First-principles data

- amorphous In-Zn oxide (In:Zn = 1:3), O atom (bonded to 3 In and 2 Zn; 3.03 Å from the defect) at an O vacancy (charge 0; the missing O was bonded to 3 In and 1 Zn; nearest metals In at 2.0 Å, In at 2.0 Å, In at 2.7 Å, Zn at 2.7 Å and Zn at 2.9 Å): r²SCAN (remark: not checked against measurements; a learned potential made the glass; it may ionize in a larger cell; with the core hole its sign may differ) initial-state O 1s binding-energy shift (relative to its element's mean in the defect-free film) -0.14 eV, initial-state O 1s binding-energy shift (relative to the same atom without the defect) -0.09 eV
- bare (001) surface of monoclinic HfO2, C atom (in C2H5O; bonded to 3 H and C) of reacted EtOH (split into C2H5O (on Hf) and H (on O)), at a coverage of 0.95/nm²: PBEsol ΔSCF on r²SCAN+rVV10 geometries (remark: its lab check passed, but had no case like this; the surface is metastable, as it has a lower form; other products may be lower) core-level C 1s binding energy (from the vacuum level of the adsorbate-free surface, calibrated to one measured line) 290.28 eV
- a-InGaZnO4 obtained at a quenching rate of 270 K ps⁻¹, O atom (of a hydroxyl; neighbours Zn at 2.03 Å (which has 4 O), Zn at 2.07 Å (4 O), In at 2.33 Å (6 O); H at 0.965 Å; 0.97 Å from the defect) at interstitial H (charge +1; as a hydroxyl; nearest metals Zn at 2.6 Å, Zn at 2.6 Å, Zn at 2.7 Å, In at 2.9 Å and Ga at 3.1 Å): r²SCAN ΔSCF (remark: a learned potential made the glass; without the cell's charged background, about 0.2 eV higher per unit of positive charge) core-level O 1s binding-energy shift (relative to its element's mean in the defect-free film) 1.58 eV
- reaction N2* → 2 N* on Si-terminated tetragonal MoSi2(112) precovered with 16.9 Si per nm², 1.24 nm² of surface per periodic cell: rev-vdW-DF2 (remark: this method missed its lab check on clean surfaces' barriers; the layer has a lower arrangement that the search missed; the surface itself rearranges; counts from the reactant's rearranged layer) energy of the transition state relative to the gas-phase reactant 0.44 eV, energy of the transition state less that on the clean surface, both relative to the gas -0.47 eV
- fcc Cu(100) with an O coverage of 7.8 atoms/nm², randomly deposited and annealed, 2-sample average, 102 Å² lateral cell: LAK + Boltzmann transport (remark: the same calculation in r2SCAN missed its lab check) diffuseness 1 - p of electron scattering (share of drift momentum lost, 0 if specular) 0.775, added resistivity times thickness per surface of a thick film 8.83 μΩ cm nm
- V_W–H_ad complex, free-standing 2H-WSe2 monolayer: rev-vdW-DF2 (remark: such values missed their lab check) transition level above valence band (+1/0) 0.07 eV, transition level below conduction band (+1/0) 1.53 eV, transition level relative to the vacuum level (+1/0) -5.24 eV, transition level above valence band (0/-1) 0.97 eV, transition level below conduction band (0/-1) 0.63 eV, transition level relative to the vacuum level (0/-1) -4.35 eV
- polar o-phase HfO2 with Si on 6.25% of cation sites, the dopants occupying neighbouring cation planes one after another, perpendicular to the Pca2_1 c axis, lowest unconstrained ferroelectric switching pathway identified for 32 f.u., Hf30Si2O64 supercell, zero external stress: PBEsol (remark: not checked against measurements) switching barrier 13.2 meV per formula unit
- SnO2 (P42/mnm) with S on 2.08% of the O sites (1.1×10²¹ cm⁻³), periodic array of neutral dopants, at the undoped r2SCAN lattice, site symmetry m, no spin-orbit coupling: HSE06 on r²SCAN geometries (remark: not checked against measurements; another form is close in energy, and other methods may prefer it; other states lie between the host-like edges) calculated gap between the doped cell's filled and empty bands (at the sampled k-points) 2.343 eV
- formation of [B(HO2)(OH)3]⁻ and H2O from [B(OH)4]⁻ and H2O2 in aqueous media, ligand, in any protonation state: peroxide: DLPNO-CCSD(T)/CBS//B3LYP-D4 plus ωB97M-V/SMD solvation with no outer waters (remark: not checked against measurements, and ωB97M-V/SMD's mean absolute error on binding constants is 8.1 log units) log10 of the equilibrium constant at 25 °C 3.4
- amorphous SiO2 with 4.1 × 10¹⁴ F atoms/cm², reaction BuSH → SBu* + H* (by S-H scission, opening one of the surface's Si-O bonds; BuSH = butanethiol), in-plane cell area 1.45 nm², pressure of the gas 10 Pa: transition-state theory on HSE06-D3(BJ)//r²SCAN+rVV10 (remark: r2SCAN+rVV10 missed its lab check on sticking probabilities; an unconfirmed saddle; one patch of a glass that a learned potential made; the product can fall back, so it assumes a further step that takes 1 s; the slab has a lower form; with estimated vibrations) log10 of the net rate per site in s⁻¹, ignoring competing reactions (150 °C) -12.8, log10 of the net rate per site in s⁻¹, ignoring competing reactions (250 °C) -11.2, log10 of the net rate per site in s⁻¹, ignoring competing reactions (350 °C) -11.5, log10 of the net rate per site in s⁻¹, ignoring competing reactions (450 °C) -11.7
- TiO2 (anatase, 12 f.u.) with 2 of the Ti sites occupied by Bi and 1 of the O sites vacant, most stable arrangement identified, P1 cell fully relaxed at 0 GPa: HSE06 on r²SCAN+rVV10 geometries (remark: not checked against measurements; the anatase cell is partly reconstructed) calculated band gap 3.66 eV
- amorphous Si44N62H26 (a model of SiN:H at 20 at.% H concentration), reaction Si-H + HBr → Si-Br + H2 of one molecule with one Si-H bond, attack at Si with bonds of 1.48 Å to H and 1.74, 1.75 and 1.78 Å to N, leaving H attached to 1 Si, at one 1.48 Å bond selected for a low-energy TS: r²SCAN on r²SCAN+rVV10 geometries (remark: not checked against measurements; the glass is a bond-switching model) energy of the molecule beside the bond before it reacts (relative to the free gas and the empty glass) -0.39 eV
- RuO(OH)* → RuO2* + H* on the Al-terminated RuAl(100) surface: r²SCAN+rVV10//rev-vdW-DF2 (remark: this method puts whole depositions too far uphill) reaction energy (each species adsorbed separately) 0.20 eV
- cubic GaAs (gallium monoarsenide) in F-43m, no. 216, substitutional P on the As site at the (111) extrinsic stacking fault, q = 0: r²SCAN (VASP) (remark: not checked against measurements; no larger than its uncertainty) change in the fault energy per 1% of sites (of the As sites, estimated for a dilute random solution) -0.1 mJ/m²
- Si(100)-(2×1), with one H on each dimer atom, reaction [C4H9O3P]H* + HfCl4 → [C4H9O3P]HfCl3* + HCl at a full inhibitor layer of butylphosphonic acid (bound by BuPO3H2 + H* → PC4H10O3* + H2; 5.1 per nm²), less one molecule per cell,, 1.18 nm² cell: r²SCAN+rVV10 (remark: not checked against measurements; from a constrained structure, not a true saddle; the products lie above the transition state) transition-state energy (relative to the separated reactants) 0.02 eV
- orthorhombic Nb7B6C3 in Cmmm, no. 65, crystal structure from r2SCAN, cell edges a, c, b in order of increasing length: r²SCAN product ρλ of resistivity and mean free path (constant mean free path, along a) 19.3 ×10⁻¹⁶ Ω m², product ρλ of resistivity and mean free path (constant mean free path, along b) 49.6 ×10⁻¹⁶ Ω m², product ρλ of resistivity and mean free path (constant mean free path, along c) 20.3 ×10⁻¹⁶ Ω m², product ρλ of resistivity and mean free path (constant mean free path, from the conductivity's mean over directions) 24.8 ×10⁻¹⁶ Ω m²
- an isolated pair of neutral He and Pb atoms, lowest electronic state found, spin-unrestricted: scalar-relativistic r²SCAN expectation value of S² (0.8 Å apart) 2.01, expectation value of S² (0.9 Å apart) 2.01, expectation value of S² (1 Å apart) 2.01, expectation value of S² (1.1 Å apart) 2.01, expectation value of S² (1.2 Å apart) 2.01, expectation value of S² (1.3 Å apart) 2.01
- Al3Sc(111)/Ti(0001) coincidence interface containing interstitial carbon, A = 0.87 nm² per solute, coincidence lattice of 1:4 surface meshes, azimuthal rotation 0°, Ti strained by -1.6% and -1.6%: PBEsol (remark: the same calculation in r2SCAN missed its lab check; an idealized interface, with no sites tried inside the Ti; a lower, rearranged form isn't counted; the conductor would break within itself first) Rice-Wang change in the work of separation per solute atom (negative if embrittling) (solute on the Ti fracture surface) -0.09 eV
- Al2O3 on (0001)-oriented Al0.25Ga0.75N, N atom (bonded to 1 Al at 1.91 Å and 3 Ga at 1.94 to 1.97 Å; 3.2 Å from the defect's centre; 6.1 Å into the Al0.25Ga0.75N from the interface at the N face (000-1) of Al0.25Ga0.75N) at an N vacancy (charge +1; 6.1 Å into the Al0.25Ga0.75N from the interface at the N face (000-1) of Al0.25Ga0.75N) in a stack: HSE06 ΔSCF (remark: atoms' shifts narrowly missed their lab check; one small model of the interface; the glass has partly ordered) core-level N 1s binding-energy shift (relative to the mean line inside the Al0.25Ga0.75N without the defect) 0.44 eV
- aqueous cleavage of the Si-O bond of Si(C3H7)(OH)2-OSiH3 (a cluster model of a low-k film or a silane's monolayer) by HF, 3 added explicit waters, c(etchant) = 1 mol/L, along the associative path: ωB97M-V/SMD//B3LYP-D4 (remark: this method missed its lab check) Gibbs energy of the reactant complex relative to the separated reactants (25 °C) 20.1 kJ/mol, Gibbs energy of the first transition state relative to the separated reactants (Si-F forms and H transfer, 25 °C) 64.6 kJ/mol, Gibbs energy of the first intermediate relative to the separated reactants (adduct, 25 °C) 58.7 kJ/mol, Gibbs energy of the second intermediate relative to the separated reactants (adduct, 25 °C) 45.3 kJ/mol, Gibbs energy of the product complex relative to the separated reactants (25 °C) 10.8 kJ/mol
- gas-phase electron–SiClBrI collision process yielding the SiBrI⁺ fragment ion, a neutral Cl atom and 2 free electrons: B2GP-PLYP-D3(BJ)//ωB97X-D3(BJ) (remark: not checked against measurements) thermochemical threshold energy at 0 K 11.75 eV
- gas-phase dissociation Hf(SiMe3)(OMe)3⁻ → Hf(OMe)3⁻ + SiMe3: ωB97M-V//ωB97X-D3(BJ) (remark: not checked against measurements; the ion is at best metastable; a dipole-bound anion wouldn't show in this basis) dissociation energy at 0 K 2.16 eV
- 5-layer stack of BN in Ab Bc Cb Ba Ac stacking, stacking order: bottom → top, anions: uppercase: rev-vdW-DF2 (remark: not checked against measurements) lattice constant (fixed at the lone layer's) 2.509 Å, interlayer binding energy (per interface) 21.26 meV/Å², electrostatic potential step (vacuum above minus below) 417.8 mV, out-of-plane 2D polarization (positive upward) 3.699 pC/m
- the gas-phase reaction AlMe2(NHMe) → AlMe2 + NHMe: a collision-limit estimate on r²SCAN-D4//PBE0-D3(BJ) (remark: not checked against measurements) log10 of an upper bound on the high-pressure rate constant in s⁻¹ (200 °C) -25.0, log10 of an upper bound on the high-pressure rate constant in s⁻¹ (300 °C) -17.4, log10 of an upper bound on the high-pressure rate constant in s⁻¹ (400 °C) -12.1